Computed values

## reduced-density amorphous InGaZnO4 (ρ = 4.75 g cm⁻³), Ga atom (neighbours O at 1.80, 1.85 and 1.90 Å; nearest metal Zn at 2.87 Å; 3.84 Å from the defect) with the most spin in its sphere at an O vacancy holding one H (charge 0; as H on metal; the missing O was bonded to 1 Ga and 3 Zn; nearest metals Ga at 1.6 Å, Zn at 1.8 Å, Zn at 2.2 Å, Zn at 3.7 Å and Zn at 3.8 Å)
DFT-r2SCAN results
remark: a learned potential made the glass; this form is never the stable one in HSE06
s-channel spin population in the atom's projector augmented-wave sphere: 0.087 electrons
p component of the local spin magnetization in the PAW sphere: 0.095 electrons
d spin density integrated over the atom's PAW sphere: 0.014 electrons

## amorphous Al2O3 surface at a coverage of 7.2 OH per nm², C atom (in C12H33HfN4; bonded to 2 H, N and C; C-N 1.48 Å, C-C 1.52 Å) of reacted Hf(NEtMe)4 (turned into C12H33HfN4 (with H from the slab, on O)), 0.45 nm⁻² coverage
r²SCAN ΔSCF on r²SCAN+rVV10 geometries results
remark: its lab check passed, but had no case like this; one small patch, and a learned potential made the glass; the surface is metastable, as it has a lower form; other products may be lower
C 1s core ionization energy (relative to the vacuum level of the surface with no adsorbate, calibrated using one experimental peak): 291.28 eV

## sinoite (disilicon dinitride oxide), H_i center, μ_tot(q = 0) = 1 μB, μ_tot(q = -1) = 0 μB
DFT-HSE06 results
remark: one charge is never the lowest (negative U); one vibration describes it poorly; such barriers missed their lab check, and real ones can be far lower
classical electron-capture energy barrier from the crossing of the configuration-coordinate curves, initial charge 0: 0.63 eV
Eb (Marcus), electron capture, q = 0: 0.11 eV
Marcus hole-capture barrier, q = -1: 0.07 eV

## rock-salt magnesium oxide, Cd_Mg center, ground-state configuration in each charge state
DFT-HSE06 results
remark: the supercell may bias an open shell's anisotropy; not checked against measurements
CTL (+1/0) referenced to the valence band edge, cell volume changed hydrostatically by -1.5%: 0.305 eV
CTL (+1/0) referenced to the valence band edge, cell volume changed hydrostatically by +1.5%: 0.291 eV
defect level (+1/0) above Ev with -2% biaxial strain in the (001) plane, in the energetically preferred orientation: 0.352 eV
defect level (+1/0) above Ev with +2% biaxial strain in the (001) plane, in the energetically preferred orientation: 0.308 eV
CTL (+1/0) from the valence band edge at -1% strain, [110] uniaxial loading, most favourable orientation: 0.289 eV
CTL (+1/0) from the valence band edge at +1% strain, [110] uniaxial loading, most favourable orientation: 0.260 eV

## SiH3 on an otherwise clean Mo(110) surface, non-dissociative adsorption, θ = 0.89 nm⁻²
RPBE results
remark: at best metastable, as a reacted form is lower in r2SCAN+rVV10
shortest bond from adsorbate Si to surface Mo: 2.54 Å

## bilayer 3R-WSe2 with stacking sequence AbA-BcB from bottom to top, anion sites in capitals, lowest plane first, at a biaxial strain of +4%
HSE06 on r²SCAN+rVV10 geometries results
remark: not checked against measurements
calculated energy band gap: 1.0 eV

## 4H-silicon carbide (P63mc, hexagonal), V_Si–P_Si complex, 4H polytype, charge -1, spin 1, on the hexagonal site of Si and the quasi-cubic site of Si, about Cs symmetry, nucleus: C with 4 Si at 1.88 to 1.91 Å, 2.95 Å from the atom with the most spin, mean of 2 alike
DFT-HSE06 results
isotropic HFCC for ¹³C: 6.58 MHz
dipolar part of the ¹³C hyperfine interaction, (A∥ − A_iso)/2: 2.66 MHz
net spin within the atom's Voronoi cell: 0.044 electrons
net s-electron spin within the atom's projector augmented-wave sphere: 0.003 electrons
integrated p spin density inside the atomic PAW sphere: 0.027 electrons

## a 5-atom Sb cluster on a free monolayer of MoS2, with one top S in 16 missing, lowest form found, unreacted with the surface
DFT-PBEsol results
remark: the same calculation in r2SCAN+rVV10 missed its lab check; each separated part has a vacancy of its own
−E_form per atom of the adsorbed cluster, relative to isolated adatoms (positive = stable): -0.71 eV
E_(N−1) + E1 − EN (adsorbed clusters and isolated adatom): -0.58 eV
energy to split into supported clusters of 3 and 2 atoms: 1.08 eV